Simulation summary

formula  space group  system  theory  remark  activation energy of diffusion with equilibrium vacancies [eV]  activation energy of diffusion at a fixed vacancy concentration [eV]
Ti  P6₃/mmc, hexagonal  Cd diffusion via vacancies, occupying the Ti lattice site, associated with a missing Ti atom  r2SCAN  this method missed its lab check on differences between solutes; a structure wasn't relaxed in its final electronic state  2.82  0.48